Calculated properties

| Formula | Symmetry | System | Method | Remark | Result | experiment |
|---|---|---|---|---|---|---|
| ordered Ba0.5Sr0.5ZrO3 | Pmm2 | -3% strain applied along the [100] axis | DFT (PBEsol) | - | mean electron mass 0.72 electron masses | - |
| cubic diamond (carbon) | - | (001) biaxial strain, ε = +3% | GFN1-xTB (tight binding) | without LO-TO splitting | top optical phonon 1271 cm⁻¹ | unstrained C (diamond, Fd-3m): highest zone-centre phonon 1332 cm⁻¹ (single crystal, Raman) |